First-principles data

## VTa₃S₁₀ (Pm)
PET-MAD-S 1.6 (machine-learned potential) results
remark: doubtful: it relaxed to a cell whose proportions differ from the given one's by over 8%; without LO-TO splitting
highest zone-center phonon frequency: 609 cm-1

## Bi2Sr2CdCu2O8 (I4/mmm)
SevenNet-l3i5 (machine-learned potential) results
remark: doubtful: it includes the strain energy of another functional's geometry
formation energy: -1.37 eV/atom

## Zn₄CdMgO₆ (P2/m), -0.8% biaxial strain in the (001) plane
r2SCAN results
calculated band gap: 1.32 eV

## LuLaMgO₄ (I4mm), at 12 GPa
PBEsol+D3 results
calculated smallest direct gap: 2.814 eV

## LiCuF2 (P4/mmm)
PBE results
formation energy: -1.78 eV/atom

## ordered NiGe₀.₅Si₀.₅ (Pmn2₁)
PBE results
longest distance from Ni to its first shell of neighbours: 2.887 Å

## Si₄Sb₃Br₃ (P2₁/m)
rev-vdW-DF2 results
volume: 29.5 Å³/atom

## MoW₂GeSi₅ (Fmm2)
LDA results
lattice constant a: 4.524 Å
lattice constant b: 13.59 Å
lattice constant c: 7.832 Å
density: 9.333 g/cm³
mean distance to the nearest neighbour: 2.579 Å
shortest distance from Ge to its first shell of neighbours: 2.595 Å

## Li4YTaO6 (C2)
SevenNet-0 (machine-learned potential) results
remark: without LO-TO splitting
highest zone-center phonon frequency: 723 cm-1

## NiFe₇ (P4/mmm), +3% shear strain between [110] and [001]
EAM (force field) results
energy relative to the unstrained cell: 4.482 meV/atom
shear stress: 4.114 GPa

## AuAsSSe (Amm2), at 1 GPa
PBE results
density of states within about 0.2 eV of the Fermi level: 0.185 states/eV per atom
mean Fermi velocity: 5.845 10⁵ m/s

## FeNiB (Fmmm)
PBE results
volume: 9.0 Å³/atom